| Formula | Symmetry | Case | Theory | Remark | Static relative permittivity | observed |
|---|---|---|---|---|---|---|
| ScBiO3 | Cc | - | DFT (r2SCAN) | - | 36.0 | - |
| ordered Rb0.75K0.25H | Pm-3m | - | DFT (r2SCAN) | - | 8.2 | - |
| scheelite-type barium tungstate | I41/a | biaxially strained by -1% in the (001) plane | DFT (r2SCAN) | - | 8.7 | unstrained BaWO4 (scheelite, I41/a): static permittivity 8.1 (ceramic, at microwave frequency) |
| Rb2HfCl6 | P-3m1 | on the lattice of Rb2TiCl6 | DFT (r2SCAN) | - | 7.2 | - |
| CsKRbIrH6 | F-43m | - | DFT (PBEsol) | - | 9.4 | - |
| rhombohedral Ba2BiTaO6 | - | - | DFT (PBEsol) | doubtful: two programs disagree under PBEsol | 92.7 | - |
| RbHI2 | I4/mcm | - | DFT (r2SCAN) | - | 8.6 | - |
| YScAl2O6 | R-3 | - | DFT (PBEsol) | - | 15.7 | - |
| BeTe | F-43m | - | r²SCAN+D3(BJ) | - | 8.1 | - |
| MgSc2SeSTe2 | P1 | - | DFT (PBEsol) | - | 9.5 | - |
| ordered Ba0.25Sr0.75O | Pm-3m | - | r²SCAN+D3(BJ)-ATM | - | 29.3 | - |
| RbSrCO3F | P-6m2 | - | DFT (PBEsol) | - | 7.7 | - |
| CsRb2I3 | P-3m1 | - | DFT (PBEsol) | - | 5.4 | - |
| NaLiMgTe2 | P3m1 | - | DFT (PBEsol) | - | 9.7 | - |
| Ba3Br5Cl | Amm2 | - | r²SCAN+D3(BJ)-ATM | - | 13.4 | - |
| InAl2N3 | P3m1 | biaxially strained by +1.5% in the (10-10) plane | DFT (r2SCAN) | doubtful | 9.8 | - |
| RbSiH2 | C2 | biaxially strained by +2% in the (100) plane | DFT (r2SCAN) | - | 5.6 | - |
| BiSb3O8 | C2 | - | DFT (r2SCAN) | - | 20.6 | - |
| CsBeCl3 | C2/m | - | DFT (PBEsol) | - | 5.7 | - |
| AgGaGeSe4 | I-4 | [100] axis strained uniaxially by +1.2% | DFT (r2SCAN) | - | 10.2 | - |
| Hf2Rh2AsP | P-4m2 | - | DFT (r2SCAN) | doubtful | 20.3 | - |
| Ag2GaBSSe3 | P1 | biaxially strained by -1% in the (001) plane | DFT (PBEsol) | doubtful | 11.7 | - |
| YNbO4 | P2/c | at 2.5 GPa | DFT (PBEsol) | - | 16.9 | - |
| zinc oxide | P63mc | - | DFT (r2SCAN) | doubtful | 9.2 | ZnO (wurtzite, P63mc): static permittivity 9 |